First-principles data

We ran r2SCAN meta-GGA on a 2D form of Ga1 S1 (uniaxially strained in-plane by +6%, normal to a shortest lattice vector) and found that its energy relative to the unstrained structure is 25.17 meV atom⁻¹ and its uniaxial stress (tension positive) is 4.814 N/m.
When B2 NiAl ([110] axis strained uniaxially by -1%) is calculated with EAM (force field), the energy relative to the unstrained structure is 0.564 meV atom⁻¹ and the σ_uniaxial (tensile > 0) is -1.577 GPa.
We ran DFT (PBEsol) on ordered Sn0.5Ge0.5S2 (I-4) (uniaxial ε_[100] = +2.4%, ε_⊥ = 0) and found that its energy relative to the unstrained structure is 1.126 meV atom⁻¹ and its σ_uniaxial (tensile > 0) is 0.703 GPa.
When Cu2 O2 Pb1 (C2/c) (under +2.25% shear between [100] and [010]) is calculated with DFT (PBE), the energy relative to the unstrained structure is 0.363 meV atom⁻¹ and the shear stress is 0.336 GPa.
We ran PET-MAD-S 1.6 (machine-learned potential) on zircon-type ScPO4 (I41/amd) (+1.5% uniaxial strain along [110]) and found that its energy relative to the unstrained structure is 0.828 meV atom⁻¹ and its σ_uniaxial (tensile > 0) is 1.655 GPa.
We ran DFT (PBEsol) on O3 Sr1 Ti1 (Amm2) (uniaxial ε_[001] = +3%, ε_⊥ = 0) and found that its energy relative to the unstrained structure is 7.644 meV atom⁻¹ and its σ_uniaxial (tensile > 0) is 6.568 GPa.
We ran PET-OMat-S (machine-learned potential) on LiCuMn2O4 (P-1) (-2.4% biaxial strain in the (001) plane) and found that its energy relative to the unstrained structure is 9.566 meV atom⁻¹ and its average of the two in-plane principal stresses (tension taken as positive) is -5.365 GPa.
When O9 Te1 W2 (P4/mmm) ((001) biaxial strain, ε_∥ = +2%, ε_⊥ = 0) is calculated with PET-OMAD-S (machine-learned potential), the energy relative to the unstrained structure is 18.51 meV atom⁻¹ and the average of the two in-plane principal stresses (tension taken as positive) is 9.924 GPa.
We ran DFT (PBE) on Cd8SSe4Te3 (P3m1) (-0.5% biaxial strain in the (0001) plane) and found that its energy relative to the unstrained structure is 0.495 meV atom⁻¹ and its average of the two in-plane principal stresses (tension taken as positive) is -0.359 GPa.
We ran r2SCAN meta-GGA on beta-tin Si (I41/amd) (+2.4% uniaxial strain along [110]) (remark: doubtful) and found that its energy relative to the unstrained structure is 5.189 meV atom⁻¹.
When TaVO5 (C2/m) (+2% biaxial strain in the (001) plane) is calculated with DFT (PBE), the energy relative to the unstrained structure is 6.744 meV atom⁻¹ and the average of the two in-plane principal stresses (tension taken as positive) is 3.497 GPa.
When a sheet of MnI2 (-2% uniaxial strain along a shortest lattice vector) is calculated with SevenNet-l3i5 (machine-learned potential), the energy relative to the unstrained structure is 0.991 meV atom⁻¹ and the uniaxial stress (tension positive) is -0.318 N/m.
We ran PBE+D3(BJ) on C1 O2 Ti2 (I-4m2) (-2.4% (110) biaxial strain) and found that its energy relative to the unstrained structure is 4.978 meV atom⁻¹ and its average of the two in-plane principal stresses (tension taken as positive) is -2.590 GPa.
When Fe2 Si3 (P-4c2) ([100] axis strained uniaxially by -0.75%) is calculated with DFT (PBEsol), the energy relative to the unstrained structure is 0.357 meV atom⁻¹ and the σ_uniaxial (tensile > 0) is -1.339 GPa.
When CuPt-type In0.5Al0.5P (-1.5% (0001) biaxial strain) is calculated with GFN1-xTB (tight binding), the energy relative to the unstrained structure is 4.452 meV atom⁻¹ and the average of the two in-plane principal stresses (tension taken as positive) is -2.062 GPa.
We ran DFT-LDA on Sr2HfSnO6 (P4/m) (+2% biaxial strain in the (001) plane, other dimensions held) and found that its energy relative to the unstrained structure is 12.02 meV atom⁻¹ and its average of the two in-plane principal stresses (tension taken as positive) is 6.999 GPa.
We ran rev-vdW-DF2 on Ge1 Sb2 Te7 Y2 (P3m1) (+1.5% (0001) biaxial strain) and found that its energy relative to the unstrained structure is 3.058 meV atom⁻¹ and its average of the two in-plane principal stresses (tension taken as positive) is 1.008 GPa.
We ran PET-MAD-S 1.6 (machine-learned potential) on PtPdSi2 (Pmn21) (+3% uniaxial strain along [010], other dimensions held) and found that its energy relative to the unstrained structure is 9.387 meV atom⁻¹ and its σ_uniaxial (tensile > 0) is 6.558 GPa.
When rhombohedral Sb (-0.5% (0001) biaxial strain) is calculated with revPBE+D3(BJ), the energy relative to the unstrained structure is 0.597 meV atom⁻¹ and the average of the two in-plane principal stresses (tension taken as positive) is -0.419 GPa.
When Nb2 Ru7 Ta5 (P4/mmm) ((001) biaxial strain, ε_∥ = +4.5%, ε_⊥ = 0) is calculated with DFT (PBEsol) (remark: doubtful), the energy relative to the unstrained structure is 94.31 meV atom⁻¹.
We ran PET-OMat-S+D3(BJ) (machine-learned potential) on defect chalcopyrite ZnGa2Se4 (+1% (001) biaxial strain) and found that its energy relative to the unstrained structure is 0.898 meV atom⁻¹ and its average of the two in-plane principal stresses (tension taken as positive) is 0.592 GPa.
When ordered In0.25Ga0.5Al0.25Sb (Pmm2) (-1.6% (001) biaxial strain) is calculated with PET-OMAD-S (machine-learned potential), the energy relative to the unstrained structure is 3.211 meV atom⁻¹ and the average of the two in-plane principal stresses (tension taken as positive) is -1.071 GPa.
When a 2D form of Pt3 S3 Se1 Te2 (+2% in-plane biaxial strain) is calculated with DFT (PBE), the energy relative to the unstrained structure is 7.999 meV atom⁻¹ and the mean normal membrane stress (tension positive) is 1.648 N/m.
We ran MACE-MPA-0 (machine-learned potential) on Mo2C (Pbcn) (+1% biaxial strain in the (001) plane) and found that its energy relative to the unstrained structure is 3.544 meV atom⁻¹ and its average of the two in-plane principal stresses (tension taken as positive) is 4.551 GPa.
We ran DFT (PBEsol) on ordered Si0.5Ge0.25Sn0.25 (P-4m2) (+1% (110) biaxial strain) and found that its energy relative to the unstrained structure is 1.724 meV atom⁻¹ and its average of the two in-plane principal stresses (tension taken as positive) is 1.195 GPa.
We ran DFT (PBEsol) on GeSi3 (P-6m2) (-0.75% biaxial strain in the (11-20) plane) and found that its energy relative to the unstrained structure is 1.501 meV atom⁻¹ and its average of the two in-plane principal stresses (tension taken as positive) is -1.536 GPa.
We ran PET-OMat-S (machine-learned potential) on Te3MoO12 (R-3) (+1% biaxial strain in the (0001) plane, other dimensions held) and found that its energy relative to the unstrained structure is 1.866 meV atom⁻¹ and its average of the two in-plane principal stresses (tension taken as positive) is 2.295 GPa.
We ran SevenNet-l3i5 (machine-learned potential) on Ta1 W6 (Fmmm) (-1% (010) biaxial strain) and found that its energy relative to the unstrained structure is 3.602 meV atom⁻¹ and its average of the two in-plane principal stresses (tension taken as positive) is -3.541 GPa.
When ordered Sc0.8In0.2N (I4/mmm) ([110] axis strained uniaxially by +2%) is calculated with DFT (PBEsol), the energy relative to the unstrained structure is 4.272 meV atom⁻¹ and the σ_uniaxial (tensile > 0) is 5.929 GPa.
We ran PET-OMat-S (machine-learned potential) on ordered Zn0.25Cd0.75S (Cm) ([001] axis strained uniaxially by +3%) and found that its energy relative to the unstrained structure is 3.845 meV atom⁻¹ and its σ_uniaxial (tensile > 0) is 1.718 GPa.
When Tl-2201 (Tl2Ba2CuO6) (I4/mmm) ([110] axis strained uniaxially by +3%) is calculated with PET-MAD-S 1.6 (machine-learned potential), the energy relative to the unstrained structure is 4.782 meV atom⁻¹ and the σ_uniaxial (tensile > 0) is 3.133 GPa.
We ran GFN1-xTB (tight binding) on 3C-SiC (F-43m) (-2% biaxial strain in the (111) plane) and found that its energy relative to the unstrained structure is 14.36 meV atom⁻¹ and its average of the two in-plane principal stresses (tension taken as positive) is -10.52 GPa.